wurtzite cadmium(II) selenide, biaxial ε∥ = +1.2%, (0001) plane
functional: bond-order (force field)
energy relative to the unstrained cell: 2.125 meV/atom
mean in-plane stress, positive in tension: 1.048 GPa